According to PBEsol, Si: silicon with 3 N added, in charge state +1, structure 584bba has an energy from the start of -2.63 eV.